Simulation summary

| Formula | Case | Theory | Remark | Shortest distance from the molecule's Cu to the surface's O [Å] | Net Bader charge of the adsorbed molecule [e] |
|---|---|---|---|---|---|
| amorphous SiO$_{2}$ with 4.1 OH/nm² | bis(hexafluoroacetylacetonato)copper adsorbed, 2.90 nm² supercell | r2SCAN+rVV10 | one patch of a glass that a learned potential made; the slab has a lower form | 2.37 | -0.06 |